Q: What does MACE-MPA-0 (machine-learned potential) give for TaWB2 [Pm]?
A: The energy relative to the composition-weighted average of WB and TaB in their Cmcm forms is -26.98 meV atom⁻¹.